DFT results

trigonal WMo$_{3}$Se$_{3}$Te$_{5}$ [P3m1] by optB88-vdW (remark: doubtful: it includes the strain energy of another functional's geometry) → enthalpy of formation -0.28 eV/atom
tetragonal ZrNbGe [P4/nmm] by MACE-MPA-0 (machine-learned potential) → G$_{Hill}$ 61.91 GPa, polycrystalline Young's modulus (Hill) 164.0 GPa, stiffness matrix element C11 208.0 GPa, stiffness matrix element C12 187.3 GPa, stiffness matrix element C13 86.41 GPa, stiffness matrix element C33 269.0 GPa
monoclinic MoPt$_{2}$Se$_{5}$Te [Cm] by BEEF-vdW (remark: doubtful: the gap is so narrow that the bands may be crossed or inverted) → computed minimum direct band gap 0.102 eV
rhombohedral FeHfF$_{6}$ [R-3] by TM (remark: doubtful: it includes the strain energy of another functional's geometry) → enthalpy of formation -3.11 eV/atom
tetragonal CoPt$_{3}$Al$_{12}$ [P4/mmm], (001)-plane biaxial strain: -1.5% by PET-MAD-S 1.6 (machine-learned potential) → volume per atom 14.0 A^3/atom
SnSi3O6 [R3] by LDA → computed band-gap energy 1.37 eV
monoclinic Cu$_{2}$InAlO$_{4}$ [P2/m], P = 4.5 GPa by PBEsol → volume per atom 11.4 A^3/atom
cubic NbRuCoGa [F-43m], cell parameters taken from NbRuCoAl by MS-PBEl → computed band-gap energy 0.00 eV